Simulation summary

Ca2MgAg (space group Fm-3m) was studied in r2SCAN, where its formation energy per atom equals -0.1 eV per atom.
Au₂Ga₃ (space group #194) was studied in r2SCAN, where its D_calc equals 10.67 g/cc, its energy relative to competing phases equals 1 meV/atom, its cohesive energy E_c equals 3.29 eV per atom and its density of states at the Fermi level equals 0.27 per eV per atom.
Within HSE06, sodium hexachlorotitanate (space group #148) is found to have a theoretical minimum vertical gap between the valence and conduction bands of 3.47 eV.
Within r²SCAN+rVV10, the (211) surface of beta-Ni3Sb (space group Fm-3m) (no spin) is found to have a workfunction of 4.8 eV.
KCoMnF7 (space group P-1) was studied in r²SCAN+U, where its formation energy per atom equals -2.6 eV per atom.
Within r²SCAN+rVV10, Fr2KYCl6 (space group Fm-3m) is found to have a magnetization M of 0.0 μB/atom.
cubic perovskite cesium calcium chloride (space group #221) was studied in HSE06, where its theoretical minimum vertical gap between the valence and conduction bands equals 6.91 eV, its D_calc equals 2.88 g/cc and its energy relative to competing phases equals -16 meV/atom. When it is measured, the density is 2.9 g/cm³.
FeCoNiGe (space group #31) was studied in r2SCAN, where its atomic volume equals 12 A^3/atom.
Lu₂YAl₃ (space group #164) was studied in r2SCAN, where its theoretical E_gap equals 0.0 eV.
KInSe₂ (space group #140) was studied in PBE, where its D_calc equals 4.31 g/cc, its energy relative to competing phases equals 12 meV/atom and its cohesive energy E_c equals 3.01 eV per atom.
CsLa2I5 (space group I4/mcm) was studied in HSE06+D3, where its magnetization M equals 0.0 μB/atom.
sodium nickel oxide (space group #14) was studied in r²SCAN+U, where its D_calc equals 4.80 g/cc. As measured, NaNiO2 (monoclinic low-temperature form, C2/m) has a density of 4.72 g/cm³.